Mg4Se3S [Pm-3m], +2.4% shear strain between [001] and [110] | DFT-PBE | static relative permittivity: 23.2
stishovite (SiO2) [P42/mnm], sheared by +3.6% between the [001] and [100] axes | DFT-PBE | static relative permittivity: 11.7 [expt.: unstrained SiO2 (amorphous, silica glass): static permittivity 3.8 (298 K)]
Sr2HfSnO6 [P4/m] | DFT-PBEsol | static relative permittivity: 39.0
Sc5AlN6 [R32] | DFT-PBEsol | static relative permittivity: 111.0
rutile TiO2 | DFT-PBEsol | static relative permittivity: 443.5 [expt.: static permittivity 114 (rutile, powder state)]
BVO4 [I-4], ε_[110] = -0.8%, uniaxial | DFT-PBEsol | static relative permittivity: 7.3
SnO2 [P42/nmc] | DFT-PBE (remark: doubtful) | static relative permittivity: 134.7 [expt.: SnO2 (cassiterite, P42/mnm): static permittivity 14 (natural mineral, dielectric-liquid separation method)]
Sr2GaTaO6 [I4/m], +1% biaxial strain in the (001) plane, other dimensions held | DFT-PBE | static relative permittivity: 36.7 [expt.: unstrained Sr2GaTaO6 (complex perovskite): static permittivity 27 (at microwave frequency)]
tetragonal ZrOS [P4/nmm] | DFT-r2SCAN (remark: doubtful) | static relative permittivity: 21.8
CaMgTe2 [P3m1] | DFT-PBEsol | static relative permittivity: 7.5
LiF2H [R-3m], (0001)-plane biaxial strain: +2%, cell clamped out of plane | DFT-PBE | static relative permittivity: 10.7
SnZrO3 [R3m] | DFT-PBEsol | static relative permittivity: 25.5
Pb2HfZrO6 [R3m] | DFT-PBEsol | static relative permittivity: 50.1
Al2Te3 [R3] | DFT-PBEsol (remark: doubtful) | static relative permittivity: 12.5
2H delafossite CuGaO2, (0001)-plane biaxial strain: +2%, cell clamped out of plane | DFT-r2SCAN | static relative permittivity: 10.3
half-Heusler TaFeSb, -0.5% isotropic strain within the (001) plane | DFT-PBEsol | static relative permittivity: 35.2